Simulation summary

[EAM (force field)] Ag4Au4Al (space group Cm): K0 = 131 GPa
[PBEsol] tetragonal intermetallic CrPd₂Ag (space group #123): K0 = 162 GPa
[PET-OMAD-S (machine-learned potential)] monoclinic ordered Sn₀.₆Si₀.₃Ge₀.₁ (space group #8): K0 = 51 GPa
[PET-OMat-S (machine-learned potential)] cubic cesium manganese iodide Cs₂MnI₆ (space group #225): K0 = 6 GPa
[r2SCAN] tetragonal intermetallic HfVAu₄ (space group #123): K0 = 153 GPa
[PBEsol] tetragonal ordered W₂.₅Mo₀.₅Al (space group #115): K0 = 263 GPa
[PBEsol] tetragonal cadmium tin telluride CdSnTe₂ (space group #123): K0 = 52 GPa
[PBEsol] cubic intermetallic TiVCoAl (space group #216): K0 = 165 GPa
[rVV10] ZrPt2S6 (space group C2/m): K0 = 42 GPa
[r2SCAN] Hf2PtNiSi2 (space group R3m): K0 = 168 GPa
[PET-OMat-S (machine-learned potential)] hexagonal tantalum indium carbide Ta₄InC₃ (space group #194): K0 = 221 GPa
[PBEsol] tetragonal intermetallic YLu₅Ru₄Ni₂ (space group #139): K0 = 125 GPa